Computed values

| Compound | Space group | System | Method | Ionization energy [eV] |
|---|---|---|---|---|
| K<sub>2</sub>HgTe<sub>2</sub> | #12 | (010)-oriented surface, 14.1 Å film | hybrid DFT (HSE06) | 5.19 |
| As<sub>2</sub>S<sub>2</sub>Se | - | As-site Zn (site 2 of 2) in a sheet, 1 in 8 | DFT (r2SCAN) | 5.89 |
| B2 CsH | - | (110)-oriented surface, 7.9 Å film | r2SCAN+D3(BJ) | 2.99 |
| ordered Si<sub>0.5</sub>Ge<sub>0.25</sub>Sn<sub>0.25</sub> | #42 | (010)-oriented surface, 19.4 Å film, hydrogen-capped | DFT-PBEsol | 4.16 |
| ordered In<sub>0.5</sub>GaAl<sub>0.5</sub>Se<sub>3</sub> | #15 | (001)-oriented surface, 9.8 Å film | DFT (LDA) | 6.05 |
| monoclinic hafnium zirconium titanium sulfide (HfZrTiS6) | Cm | two-dimensional structure, 2 layers | optB88-vdW | 6.54 |
| Ag2GeSSe2 | Cmc21 | (100) surface, 12.1 Å film | vdW-DF3-opt2 | 5.58 |
| Ga<sub>2</sub>AlBAs<sub>4</sub> | #8 | (010)-oriented surface, 9.6 Å film | optPBE-vdW | 5.17 |
| Al<sub>2</sub>BP<sub>3</sub> | - | (100) surface slab, about 7 Å thick (on the ordered crystal's own axes), with As for the outermost P | TASK | 5.54 |
| CdZn2S3 | Imm2 | (100) surface, 3.9 Å film | hybrid DFT (HSE06) | 6.73 |
| Ga<sub>5</sub>NP<sub>4</sub> | #44 | (100)-oriented surface, 5.6 Å film | DFT (r2SCAN) | 5.53 |
| Ag<sub>2</sub>PdF<sub>4</sub> | - | (010) surface slab, about 9 Å thick (on the ordered crystal's own axes), with Br for the outermost F | DFT (r2SCAN) | 6.00 |
| NaIrS<sub>2</sub> | #164 | (10-10)-oriented surface, 6.3 Å film | HSEsol | 5.50 |
| MgHg2S3 | Imm2 | (010) surface, 12.3 Å film | DFT (LDA) | 6.13 |
| CsAu<sub>2</sub>F<sub>7</sub> | #15 | (001)-oriented surface, 9.4 Å film | DFT-PBEsol | 7.74 |
| Bi<sub>2</sub>Sb<sub>4</sub>S<sub>4</sub>Te<sub>5</sub> | #8 | 2D form, 1 layer | HSE12+SOC | 5.49 |